Computed values

r²SCAN with HSE06 band edges run on RuPS (P21/c, no. 14), ruthenium vacancy defect, at the allowed chemical potentials that minimize its formation energy (remark: further charges may be stable) finished: defect formation energy at mid-gap = 3.14 eV
r2SCAN run on YCu3O4(111) (Pm-3n, no. 223), Cu3O4 termination above Y finished: vacuum work function = 4.99 eV
r2SCAN run on CuAgZn2 (P4/mmm), (001) surface, ending in half a plane of Ag over Zn finished: out-of-plane displacement of outer silver atoms (positive away from the slab centre) = -0.32 Å
r²SCAN+rVV10 run on BaSrSiS4(10-1) (P21/m, no. 11), Sr termination above S finished: directionally averaged tensile surface stress = 0.2 N/m
r²SCAN with HSE06 band edges run on pyrochlore Y2Ge2O7 (Fd-3m, no. 227), substitutional nitrogen impurity at the oxygen site, 48f position, fractional coordinates 0.42, 0.12, 0.12, synthesis conditions most favouring the defect (remark: further charges may be stable) finished: defect formation energy at mid-gap = 2.74 eV
HSE06 run on Ca3(PO4)2 (R-3m), (01-12) surface, ending in O over Ca, O and P, from the bulk band edges finished: electron affinity = 0.39 eV
r²SCAN+rVV10 run on Sr5YSe6(131) (C2/m, no. 12), Se termination above Sr5YSe4 finished: vacuum work function = 1.93 eV
r²SCAN+U run on double perovskite La2CoFeO6(10-14) (R-3, no. 148), 2 O termination above La2CoFeO2 finished: local magnetic moment of the topmost Fe atoms = 3.74 Bohr magnetons
r²SCAN with HSE06 band edges run on MgAl2O4 spinel, oxygen vacancy defect (remark: further charges may be stable) finished: transition level ε(2+/+) measured from the VBM = 3.41 eV, transition level ε(2+/+) measured down from the CBM = 3.76 eV, transition level ε(+/0) measured from the VBM = 4.17 eV, transition level ε(+/0) measured down from the CBM = 3.00 eV
r2SCAN run on β-Mn-type Mo3Al2C(100), Mo termination above Al finished: out-of-plane displacement of outer molybdenum atoms (positive away from the slab centre) = -0.18 Å
HSE06 run on La2Ti2SiO9(100) (C2/m, no. 12), O termination above La, from the bulk band edges finished: ionization energy = 7.22 eV
HSE06 run on double perovskite Sr2NdTaO6, substitutional tungsten impurity at the tantalum site (remark: 4f levels left out) finished: transition level ε(+/0) measured from the VBM = 3.87 eV, transition level ε(+/0) measured down from the CBM = 1.41 eV, transition level ε(0/−) measured from the VBM = 4.35 eV, transition level ε(0/−) measured down from the CBM = 0.93 eV, transition level ε(−/2−) measured from the VBM = 4.96 eV, transition level ε(−/2−) measured down from the CBM = 0.31 eV
r2SCAN run on SrScSi4N7 (P63mc, no. 186), neutral silicon vacancy defect, 2a site (0, 0, 0.45), Si-rich conditions finished: E_f = 8.21 eV
r²SCAN with HSE06 band edges run on N-wollastonite (YSiO2N) (C2/c, no. 15), oxygen vacancy defect, 8f (0.14, 0.15, 0.2) (remark: further charges may be stable; By its imaginary polar vibration the perfect crystal would distort at 0 K, and these numbers are for the undistorted form) finished: ZPL (e⁻ capture at q = +1) = 2.96 eV, structural relaxation energy after a defect of charge +1 captures an electron = 1.51 eV, mean phonon energy of the q → q − 1 electron-capture transition with q = +1 = 63 meV, classical CC-diagram barrier to nonradiative electron trapping by a defect of charge +1 = 0.35 eV, Eem (radiative e⁻ capture, initial charge +1) = 1.45 eV, emission FWHM at 300 K for electron capture in charge state +1 = 0.79 eV
HSE06 run on Pb2MgTeO6 (Fm-3m), (100) surface, ending in half a plane of Pb2O2 over MgTeO4, from the bulk band edges finished: ionization energy = 6.81 eV
r²SCAN with HSE06 band edges run on T2-MgAl2C2, carbon-on-aluminum antisite defect finished: emission linewidth at 300 K for hole capture by the 0 charge state = 0.41 eV